At the r2SCAN ΔSCF on HSE06 geometries level, a Si atom (bonded to 4 N at 1.64 to 1.84 Å; 1.6 Å from the defect's centre; 3.9 Å into the amorphous Si3N4 from the interface) at an N dangling bond (backed by two Si) (charge -1; 4.4 Å into the amorphous Si3N4 from the interface) in a stack of SiO2 on Si3N4 (remark: atoms' shifts narrowly missed their lab check; one small model of the interface; the frozen core made Si's shifts 12% too large in test molecules) shows a Si 2p core-level shift with respect to the mean binding energy in the interior of a-Si3N4 without the defect of -0.97 eV.

At the r2SCAN ΔSCF on HSE06 geometries level, a Si atom (bonded to 3 C at 1.82 to 1.84 Å; 2.1 Å from the defect's centre; 6.9 Å into the 4H-SiC from the interface) at a C vacancy (charge +2; 6.9 Å into the 4H-SiC from the interface) in a stack of SiO2/4H-SiC(11-20) interface (remark: atoms' shifts narrowly missed their lab check; one small model of the interface; the frozen core made Si's shifts 12% too large in test molecules) shows a ΔBE(Si 2p) vs. the interior average of defect-free 4H-SiC of 0.96 eV.

At the HSE06 ΔSCF level, a Si atom (bonded to 1 C at 1.86 Å and 3 Si at 2.33 to 2.40 Å; bonded to the added C; 0.7 Å into the Si from the interface) at a Si dangling bond (backed by three Si, a model of the Pb1 centre) with added CH3 (charge 0; 0.5 Å into the amorphous SiO2 from the interface) in a stack of SiO2 on (001) silicon (remark: atoms' shifts narrowly missed their lab check; one small model of the interface; the frozen core made Si's shifts 12% too large in test molecules) shows a Si 2p binding energy minus its mean over interior atoms of the silicon without the defect of 0.06 eV.

According to r2SCAN ΔSCF, a Si atom (bonded to 2 O at 1.63 to 1.71 Å, 1 N at 1.76 Å and 1 Si at 2.56 Å; 1.4 Å from the defect's centre; 2.0 Å into the amorphous SiO2 from the electrode's outer plane) at an O vacancy (2.0 Å into the amorphous SiO2 from the electrode's outer plane) in a stack of amorphous SiO2 between TiN(001) electrodes with 1.7 more O per nm² (remark: atoms' shifts narrowly missed their lab check; one small model of the interface; the frozen core made Si's shifts 12% too large in test molecules) has a defect-induced shift in the Si 2p binding energy of the same atom of -0.79 eV.